Calculated properties

When iron telluride (Fe3Te) (Immm) is calculated with r2SCAN+rVV10 (remark: the magnetic order is undecided), the net magnetization is 2.03 μB per atom.